Crystal, System, Method, Remark, Result
"tetragonal (P42/nmc) ZrO2 with La on 6.25% of the cation sites, Y on 6.25% of the cation sites and compensating vacancies on 3.12% of the O sites", "stress-free, one quasi-random Zr28La2Y2O62 cell", r2SCAN, not checked against measurements, shortest edge of the pseudocubic cell 5.149 Å; middle edge of the pseudocubic cell 5.152 Å; longest edge of the pseudocubic cell 5.216 Å
the gas-phase ion-pair formation e⁻ + AlHMe2 → AlHMe⁺ + CH3⁻ + e⁻, -, B2GP-PLYP-D3(BJ)//ωB97X-D3(BJ), not checked against measurements, thermochemical threshold energy at 0 K 10.05 eV
graphene-supported Ni_2 cluster, "most stable configuration found, no reaction with the surface", rev-vdW-DF2, the same calculation in r2SCAN+rVV10 missed its lab check, binding energy per atom against isolated adatoms (positive if bound) 0.44 eV; energy to detach one atom as an isolated adatom 0.89 eV; energy per atom relative to the bulk metal 2.88 eV
tungsten ad-atom on a single freestanding sheet of 2H-phase MoSe2, -, dielectric-dependent range-separated hybrid r²SCAN, -, most stable charge with Fermi level in mid gap 0.00 e; highest stable charge 1 e; lowest stable charge -1 e
O at the Σ3 (112)[1-10] symmetric tilt grain boundary in bcc Mo, "most stable interstitial site, one solute atom per 0.73 nm²", r2SCAN, this method missed its lab check, segregation energy from an interstitial site in bulk Mo (negative if bound) -1.60 eV
"Y-doped Pca21 HfO2 (Y_Hf + V_O pair at a head-to-tail 90° DW, wall plane (011))", "a twin that exchanges b and c, by the operation (a,c,b), charge +1, defect at (0.5, 0, 0.5) and (0.25, -0.25, 0.75) of the non-polar parent's cell, 3-fold O site, one defect per 74 Å² of wall, wall moving with oxygen staying in its cation tetrahedron", PBEsol on r²SCAN+rVV10 geometries, "not checked against measurements; the periodic cell distorts the wall's potential step; the wall slides freely from some places; only estimated from the clean wall's barrier; uncorrected for its images' field, which can attract the wall", highest overall climb for the wall to pass the defect (easier direction) 0.960 eV; highest overall climb for the wall to pass the defect (harder direction) 1.057 eV
reaction Al(dmap)I* → Al(dmap)* + I* on Al-terminated θ-CuAl2(001), dmap: 1-dimethylamino-2-propoxide, harmonic transition-state theory on RPBE//rev-vdW-DF2, a lower minimum than the products' lies just after the saddle, "log10 of the backward rate constant in s⁻¹ (300 °C, per site at unit coverages) 11.4"
gas-phase reaction between ZrCl4 and atomic H yielding ZrCl3 and HCl by abstraction, -, ωB97M-V//ωB97X-D3(BJ), this method missed its lab check on transition metals' reaction enthalpies, reaction enthalpy at 298 K 39.5 kJ/mol; Gibbs energy of reaction at 100 °C and 1 bar 20.5 kJ/mol; Gibbs energy of reaction at 200 °C and 1 bar 15.7 kJ/mol; Gibbs energy of reaction at 300 °C and 1 bar 11.3 kJ/mol; Gibbs energy of reaction at 400 °C and 1 bar 7.1 kJ/mol
amorphous InGaZnO4 cooled from the melt at 270 K/ps, "Ga atom (bonded to 4 O; 3.95 Å from the defect) at interstitial H (charge -1; as H on metal; nearest metals Ga at 1.7 Å, Ga at 1.8 Å, Ga at 2.5 Å, In at 2.8 Å and Ga at 3.2 Å)", HSE06 on r²SCAN geometries, such values missed their lab check; a learned potential made the glass; usually not the lowest form at this charge; includes a lasting rearrangement of the glass, quadrupole coupling C_Q of ⁷¹Ga 21.6 MHz
amorphous HfO2 with 6.7 OH per nm², "reaction O-H* + Ta(NMe2)5 → O-Ta(NMe2)4* + HNMe2 (first ligand exchange), 1.19 nm² cell", HSE06-D3(BJ)//r²SCAN+rVV10, not checked against measurements; a more strongly bound state lies off this path; one patch of a glass that a learned potential made, adsorption energy before reaction (negative if bound) -1.42 eV
the reaction Rh(C2H4)(acac)* → Rh(acac)* + C2H4* on Rh(111), acac: acetylacetonate, r²SCAN+rVV10//rev-vdW-DF2, this method puts whole depositions too far uphill; the slab's lower magnetic state isn't used, reaction energy (each species adsorbed separately) 0.32 eV
O vacancy with added H near the interface of SiO2 on the polar faces of GaN, "interface 1, GaN (0001) (Ga face)/amorphous SiO2, d = 0.7 Å into the SiO2", HSE06, one site in one model; not checked against measurements, binding energy (positive if bound) relative to interstitial H 3.9 Å into the amorphous SiO2 (Fermi level at mid-gap of GaN) -0.26 eV
sinoite (Si2N2O), "H_i–P_Si, q = 0", r2SCAN, -, "Bader charge of O (one atom 1.7 Å from the defect's centre) -1.59 e; Bader charge of N (mean over 2 atoms 1.8 Å from the defect's centre) -2.22 e; Bader charge of N (one atom 2.6 Å from the defect's centre, the lower in value of 2 sorts there) -2.29 e; Bader charge of N (one atom 2.6 Å from the defect's centre, the higher in value of 2 sorts there) -2.17 e; Bader charge of Si (one atom 2.6 Å from the defect's centre) 3.12 e; Bader charge of Si (one atom 2.7 Å from the defect's centre) 3.12 e"
beta-Si3N4, "C_N–B_Si, charge +1, spin 1/2, on the N site with 3 Si at a mean 1.73 Å, about C1 symmetry, nucleus: Si with 3 N at 1.71 to 1.73 Å and 1 C at 1.88 Å, 1.88 Å from the atom with the most spin", HSE06, -, net spin on the atom (in its Voronoi cell) 0.005 electrons; net s spin on the atom (in its PAW sphere) -0.003 electrons; net p spin on the atom (in its PAW sphere) -0.005 electrons; net d spin on the atom (in its PAW sphere) 0.005 electrons
the gas-phase ion-pair formation e⁻ + CrO2 → CrO⁺ + O⁻ + e⁻, -, ωB97M-V//ωB97X-D3(BJ), "not checked against measurements; unsure, as CCSD(T) disagrees", thermochemical threshold energy at 0 K 11.60 eV
an extra Cu atom in silicon-rich hydrogenated amorphous silicon nitride (SiN:H) with 13% H, "charge -1, Fermi level at mid-gap, mean over cells' lowest sites", PBEsol on r²SCAN geometries, not checked against measurements; the glass is a bond-switching model; the guest binds to a flaw of the glass in some cells, solution energy (against bulk Cu) 1.87 eV; solution energy (against a free Cu atom) -2.21 eV